Computed values

formula; symmetry; functional; remark; result
Y₂SiO₅(101̄)/MgSe₂(100) heterointerface; -; r2SCAN+rVV10 with HSE06 band edges; -; "barrier height for holes going from Y₂SiO₅ to MgSe₂ -3.18 eV; barrier height for electrons going from MgSe₂ to Y₂SiO₅ 0.713 eV"
Pt(111) in contact with Hf-terminated SrHfO₃(101) (orthorhombic perovskite structure); -; r2SCAN+rVV10; -; interface spacing 2.14 Å
Co₂Si(100) contact on Y₃GaO₆(110); -; r2SCAN+rVV10 with HSE06 band edges; this method failed a lab check: a barrier's change between two metals on one substrate; "electron injection barrier 1.59 eV; hole injection barrier 3.85 eV"
Pt(111)/Pd₂Si(112̄1) stack; -; r2SCAN+rVV10; -; "W_sep 3.89 J m-2; shortest distance across the interface 2.34 Å; Φ(Pt) − Φ(Pd₂Si) 0.771 eV"
Cmcm ZrGe2(010) on P42/nmc ZrO2(100); -; r2SCAN+rVV10; this method failed a lab check: work of separation; W_sep 1.67 J m-2
Cs₂TeBr₆(111)/Ge(111) stack; -; r2SCAN+rVV10; -; "W_sep 0.784 J m-2; shortest distance across the interface 2.39 Å; potential step due to the interface dipole -0.161 eV"
Mo₃Ge(110)/Cr₂AlC(0001) stack; -; r2SCAN+rVV10; -; "W_sep 5.09 J m-2; shortest distance across the interface 2.22 Å; Φ(Mo₃Ge) − Φ(Cr₂AlC) -0.726 eV"
P-31m BaSb2O6(11-20) on Pnma LaGaO3(110); -; r2SCAN+rVV10 with HSE06 band edges; -; "barrier height for holes going from BaSb₂O₆ to LaGaO₃ -0.888 eV; barrier height for electrons going from LaGaO₃ to BaSb₂O₆ -1.53 eV"
Ni₃S₂(101̄1)/CaTe(100) stack; -; r2SCAN+rVV10; -; "shortest distance across the interface 2.68 Å; potential step due to the interface dipole 0.812 eV"
ZnCdSe (18.75% Zn)/Zn₀.₃₇₅Cd₀.₂₅Mg₀.₃₇₅Se₀.₈₇₅Te₀.₁₂₅ heterojunction (substrate: InP(001)); -; HSE06 + SOC; -; "barrier height for electrons going from Zn₀.₁₈₇₅Cd₀.₈₁₂₅Se to Zn₀.₃₇₅Cd₀.₂₅Mg₀.₃₇₅Se₀.₈₇₅Te₀.₁₂₅ 0.626 eV; barrier height for holes going from Zn₀.₁₈₇₅Cd₀.₈₁₂₅Se to Zn₀.₃₇₅Cd₀.₂₅Mg₀.₃₇₅Se₀.₈₇₅Te₀.₁₂₅ -0.0114 eV; computed band gap Eg of Zn₀.₁₈₇₅Cd₀.₈₁₂₅Se 1.46 eV; computed band gap Eg of Zn₀.₃₇₅Cd₀.₂₅Mg₀.₃₇₅Se₀.₈₇₅Te₀.₁₂₅ 2.07 eV"
calcium magnesium antimonide (CaMg₅Sb₄); P3̄m1; DFT (r2SCAN); -; bulk modulus K 45 GPa
AgMg(110) in contact with ZrC(001) (rock salt structure); -; r2SCAN+rVV10; -; "W_sep 1.72 J m-2; adhesion work (no more than twice the surface energy of the metal) 1.72 J m-2; contact angle 54.3 degrees; interface spacing 2.47 Å"
Pm-3m TmAu(110) on Cm ScAl3N4(010) [wurtzite (11-20)]; -; r2SCAN+rVV10; this method failed a lab check: work of separation; W_sep 2.17 J m-2
PtSn₂(110)/Cu₂SiS₃(010) stack; -; r2SCAN+rVV10; -; "shortest distance across the interface 2.39 Å; potential step due to the interface dipole -0.840 eV"
InGaAs₂(100) [zincblende (110)]/Bi₂OS₂(001) stack; -; r2SCAN+rVV10; -; "W_sep 0.500 J m-2; shortest distance across the interface 2.76 Å; potential step due to the interface dipole 0.276 eV"
BeS(111)B/Si(111) stack, lattice match 3; -; r2SCAN+rVV10; -; shortest distance across the interface 2.10 Å
Ag₂F(011̄1)/CuGaTe₂(110) stack; -; r2SCAN+rVV10; -; "shortest distance across the interface 1.92 Å; potential step due to the interface dipole 0.335 eV"
Nb₃Al₂C(100) contact on Xe(100); -; r2SCAN+rVV10 with HSE06 band edges; this method failed a lab check: a barrier's change between two metals on one substrate; "electron injection barrier 2.15 eV; hole injection barrier 4.82 eV"
Ag₂SO₄(001)/WSe₂(0001) heterointerface; -; r2SCAN+rVV10 with HSE06 band edges; -; "barrier height for holes going from Ag₂SO₄ to WSe₂ -1.38 eV; barrier height for electrons going from WSe₂ to Ag₂SO₄ 0.365 eV"
silver containing dissolved lead at 700 kelvin; -; DFT (r2SCAN); -; "ΔG_seg (bulk → GB) -0.283 eV; segregation energy at the most favorable site -0.535 eV; volume change per solute atom 10.4 Å^3"
FeNi₃(110)/B₆O(011̄2) stack; -; r2SCAN+rVV10; -; "shortest distance across the interface 1.85 Å; potential step due to the interface dipole -0.413 eV"
Mo/BAs(110) metal-semiconductor junction; -; r2SCAN with HSE06 band edges; "this method failed a lab check: a barrier's change between two contacts on one III–V crystal; this method failed a lab check: a barrier's change between two nitrides or other such compounds on Si or Ge"; "electron injection barrier 1.37 eV; hole injection barrier 0.395 eV"
F-43m CdS(111)A on R3m Sb2TeSe2(0001); -; r2SCAN+rVV10; -; "W_sep 0.262 J m-2; shortest distance across the interface 3.22 Å"
Au(100)/In₄Sn₃O₁₂(001) stack; -; r2SCAN+rVV10; this method failed a lab check: work of separation; W_sep 1.12 J m-2